First-principles data

ordered BaZn$_{0.5}$Mg$_{0.5}$ (space group Imm2) | DFT-LDA | formation energy per atom -0.05 eV/atom